DFT (r2SCAN) gives the (100) surface of BaLaRh4 (F-43m) (a half-occupied layer of La termination above 2 Rh) a work function of 2.77 eV.
DFT (r2SCAN) predicts that the (31-3) surface of Ba3Ag4Au2 (C2/m) (ending in Ba3Ag4Au2 over Ba3Ag4Au2) has a work function of 2.94 eV.
DFT (r2SCAN) gives the (001) surface of La6Mg5Ga (Cmmm) (ending in 3 Mg over 3 La) a work function of 3.42 eV.
DFT (r2SCAN) gives the (101) surface of Cu2MnAlSe4 (I-4) (Cu termination above Se) a work function of 5.52 eV.
DFT (r2SCAN) gives the (20-21) surface of InRu2O6 (P-3m1) (4 O termination above Ru2O2) a work function of 5.47 eV.
DFT (r2SCAN) predicts that the (100) surface of Nb4NiP (P4/mcc) (Nb termination above Nb and Ni) has a work function of 3.62 eV.
DFT (r2SCAN) gives the (001) surface of Sc5HfN4 (C2/m) (a half-occupied layer of Sc termination above Sc and N) a work function of 3.52 eV.
DFT (r2SCAN) gives the (111) surface of BaPtGa (P213) (ending in Pt over 3 Ga) a work function of 3.60 eV.
DFT (r2SCAN) predicts that the (100) surface of RhGa3 (P42/mnm) (ending in half a plane of Ga over 2 Ga and Rh) has a work function of 4.35 eV.
r2SCAN+rVV10 gives the (110) surface of K2SnBi (Pbcm) (K termination above K and K) a work function of 1.86 eV.
DFT (r2SCAN) gives the (100) surface of Sc3ZrO (Cm) (a half-occupied layer of O termination above Sc3Zr, O and Sc) a work function of 3.86 eV.
DFT (r2SCAN) gives the (100) surface of NdNi2In (Pmma) (Ni termination above NdNiIn) a work function of 3.89 eV.
DFT (r2SCAN) gives the (001) surface of YRh4ZnIn2 (P4/mmm) (a half-occupied layer of Rh termination above ZnIn) a work function of 4.01 eV.
DFT (r2SCAN) predicts that the (112) surface of La3Ni2As2N3 (I4/mmm) (As termination above LaN) has a work function of 3.06 eV.
DFT (r2SCAN) predicts that the (11-21) surface of Mg2MoB6 (P6/mmm) (3 B termination above Mg2Mo) has a work function of 4.12 eV.
DFT (r2SCAN) predicts that the (11-20) surface of Ti6GaN (R-3) (Ti termination above Ti and Ti) has a work function of 3.60 eV.
DFT (r2SCAN) gives the (110) surface of ScMn4Al8 (I4/mmm) (a half-occupied layer of Mn termination above 2 Al) a work function of 4.40 eV.
DFT (r2SCAN) gives the (100) surface of V2Rh3Ir3 (Amm2) (VRhIr2 termination above VRh2Ir) a work function of 5.29 eV.
DFT (r2SCAN) predicts that the (101) surface of CuAl2-type iron digermanide (Ge termination above Fe) has a work function of 4.53 eV.
r2SCAN+rVV10 predicts that the (101) surface of La7GaBi2N2 (I4/mmm) (La termination above LaN, La and LaN) has a work function of 2.85 eV.
DFT (r2SCAN) predicts that the (110) surface of Y5Al2Sb (I4/mcm) (a half-occupied layer of Y termination above Al) has a work function of 3.37 eV.
DFT (r2SCAN) gives the (101) surface of Ir2ZnB2 (I4/mmm) (ending in Zn over B) a work function of 3.97 eV.
DFT (r2SCAN) predicts that the (201) surface of Sc4P3S (Cmmm) (ending in Sc4P3S over Sc4P3S) has a work function of 3.66 eV.
DFT (r2SCAN) gives the (110) surface of Th2Au (I4/mcm) (a half-occupied layer of Th termination above Th) a work function of 2.93 eV.
r2SCAN+rVV10 gives the (110) surface of La5Si2Bi2 (Cmce) (La termination above La and Si) a work function of 2.72 eV.
DFT (r2SCAN) gives the (001) surface of LaPd2SbP (P4/nmm) (a half-occupied layer of Sb termination above 2 Pd) a work function of 4.42 eV.
DFT (r2SCAN) gives the (100) surface of Zr2Ir6B (Fm-3m) (ending in Zr2Ir2 over Ir4B) a work function of 4.61 eV.
DFT (r2SCAN) gives the (101) surface of Ag2Au3Ga2 (C2/m) (Ga termination above AgAu) a work function of 4.70 eV.
DFT (r2SCAN) gives the (101) surface of MgSi2B12 (Pnma) (B termination above SiB3) a work function of 4.25 eV.
DFT (r2SCAN) predicts that the (011) surface of Y6Co2Zn (Immm) (ending in Y over Co) has a work function of 3.00 eV.
DFT (r2SCAN) gives the (010) surface of Ca4ZnGa3 (Pmm2) (Ca2Ga2 termination above Ca2ZnGa) a work function of 3.30 eV.
DFT (r2SCAN) gives the (001) surface of CoMn4O8 (C2/m) (Mn termination above 4 O) a work function of 3.63 eV.